Simulation summary

| formula | symmetry | case | method | remark | result |
|---|---|---|---|---|---|
| TiSiO4 | I-4m2 | - | MS0 | - | average volume per atom 10 Å³ per atom |
| Cu3LiNa2C6 | R32 | constrained to the Na2LiAu3C6 lattice | r²SCAN | - | average electron effective mass 0.45 m_e |
| MgSnPb3Te5 | R3m | uniaxially strained by -3% along [11-20], zero transverse strain | N12-SX | - | theoretical band gap Eg 0.7 eV |
| TiSe | Pnma | +1.6% strain applied along the [001] axis | DFT-LDA | - | electronic DOS in a window of about ±0.2 eV centered on the Fermi energy 0.597 states/eV per atom |
| Au3PdRbC6N6 | P312 | - | r²SCAN | - | D_calc 4.697 g/cc; average nearest-neighbor distance ⟨dNN⟩ 1.478 Å; lattice parameter a 6.973 Å; lattice constant c 7.883 Å; mean distance d_avg of the 6 nearest atoms from the Rb site 3.001 Å |
| CuBaTeO6 | P-31c | - | r²SCAN | - | average volume per atom 15 Å³ per atom |
| K5H4Cl | R-3m | - | r²SCAN | - | D_calc 1.594 g/cc; average nearest-neighbor distance ⟨dNN⟩ 2.884 Å; lattice parameter a 4.103 Å; lattice constant c 50.36 Å; mean distance d_avg of the 6 nearest atoms from the Cl site 3.074 Å |
| Hg3ZnS4 | P-43m | P-43m order | r²SCAN | - | average volume per atom 24 Å³ per atom |
| C3H5N9 | P-1 | (001) in-plane biaxial strain of -1.5% | evGW0@r²SCAN | - | theoretical smallest direct gap 6.956 eV |
| VS2 | Fmm2 | - | DFT-LDA | - | electronic DOS in a window of about ±0.2 eV centered on the Fermi energy 1.032 states/eV per atom; mean Fermi velocity ⟨vF⟩ 1.947 10⁵ m/s; largest atomic spin magnetic moment 0.001 Bohr magnetons |
| Cu3NiPt4 | P4/mmm | - | GGA-PBEsol | - | electronic DOS in a window of about ±0.2 eV centered on the Fermi energy 0.958 states/eV per atom; spin polarization around the Fermi energy -25.48 %; largest atomic spin magnetic moment 0.776 Bohr magnetons |
| Ag5NO4Se | P4/nmm | - | MACE-MPA-0 (machine-learned potential) | - | average volume per atom 15 Å³ per atom |
| ZrHfS2Te2 | - | sheet, uniaxially strained in-plane by +0.5%, normal to a shortest lattice vector | r²SCAN+rVV10 | doubtful | work function 5.1 eV |
| NbV7B8 | C2 | +3% biaxial strain in the (001) plane | v2-sregTM | - | electronic DOS in a window of about ±0.4 eV centered on the Fermi energy 0.388 states/eV per atom |
| Cs2SnH5F | I4mm | - | DFT-LDA | - | direction-averaged hole mass mh (harmonic mean) 1.031 m_e |
| ZrTa2Mo2C5 | C2/m | +3% biaxial strain in the (100) plane, other dimensions held | PET-OMat-S (machine-learned potential) | - | strain energy Es 39.39 meV/atom; average in-plane stress (tensile positive) 17.32 GPa |
| GaNiCo2 | P4/mmm | AFM ↑↑↓↓ | r²SCAN | - | net magnetic moment μ 0.0 μB/atom |
| Mo2V7 | C2/m | - | PET-OMat-S (machine-learned potential) | without LO-TO splitting | top zone-centre optical mode 258 cm⁻¹ |
| CdN3 | P21/c | at 8 GPa | rev-vdW-DF2 | - | average volume per atom 13 Å³ per atom |
| CoFeY2Ge4 | P1 | - | HSE | - | electronic DOS in a window of about ±0.4 eV centered on the Fermi energy 0.346 states/eV per atom |
| HfAg3NaTe4 | P-43m | - | GGA-PBEsol | - | c44 3.00 GPa; polycrystalline Poisson's ratio ν (Hill average) 0.425; longitudinal sound velocity vl (polycrystalline) 2.549 km/s; polycrystalline transverse sound velocity 0.922 km/s; Debye temperature from elastic constants 99.18 K |
| RuFeLaBaO6 | P-42c | - | r²SCAN | - | average volume per atom 13 Å³ per atom |
| Sr2Zn2GeSn | P-6m2 | - | PET-OMat-S (machine-learned potential) | - | K0 39 GPa |
| RbBrF6 | R-3m | constrained to the CsBrF6 lattice | RS-DDH | - | theoretical band gap Eg 7.3 eV |